Computed values

With optB88-vdW, we obtain for Cl8GePb2Sn (P2/m, no. 10) (remark: doubtful: the cell and its end members may not have kept one structure) an energy relative to the composition-weighted average of PbSnCl4 and PbGeCl4 in their R-3m forms of 2.300 meV atom⁻¹.